DFT results

Task: estimate the DFT (PBEsol) result for wurtz-stannite MgCu₂SiS₄ (-1.2% biaxial strain in the (010) plane).
Answer: static dielectric constant 8.9

Q: What does DFT (PBEsol) give for orthorhombic CsCuCdSe₂ (Cmme)?
A: The static dielectric constant is 10.8.

Task: estimate the DFT (PBEsol) result for CaGa2Se4 (Cccm).
Answer: static dielectric constant 13.1

Task: estimate the DFT (PBEsol) result for Ca2MgTe3 (P-3m1).
Answer: static dielectric constant 14.8